We ran r²SCAN+SOC on a silver-for-ruthenium substitution (Ag$_{Ru}$) in C54 Al$_2$Ru (1 in 8) and found that its substitutional energy is 3.5 eV.